DFT results

HgSrKP in No. 216 was studied in DFT (PBEsol) (remark: doubtful), where its static permittivity equals 43.8.
SiTe$_{2}$ (silicon ditelluride) in No. 72 (+0.75% biaxial strain in the (001) plane) was studied in vdW-DF-cx, where its volume equals 32.5 Å³ per atom.
Within r2SCAN meta-GGA, V4WRu in P4/mmm is found to have a resistivity times mean free path, ρλ (along c) of 13.67 10⁻¹⁶ Ω m².
vacancy-ordered double perovskite cesium titanium iodide was studied in DFT (PBEsol), where its lowest optical phonon at the zone centre (negative if imaginary) equals 22.30 cm⁻¹.
Within rVV10, ScI$_{3}$ (scandium iodide) in No. 148 (+1.5% biaxial strain in the (0001) plane) (remark: without LO-TO splitting) is found to have a top optical phonon of 236 cm⁻¹.
PbSiC in Cm was studied in r2SCAN meta-GGA, where its volume equals 22.5 Å³ per atom.
Within optPBE-vdW, Pd$_{2}$Mg$_{5}$Sr in No. 71 is found to have a density of states within about 0.4 eV of the Fermi level of 0.484 states/eV per atom.
Ag2NiSn in P4/mmm was studied in MS-B86bl, where its density of states within about 0.2 eV of the Fermi level equals 0.471 states/eV per atom and its mean Fermi velocity equals 6.988 10⁵ m/s.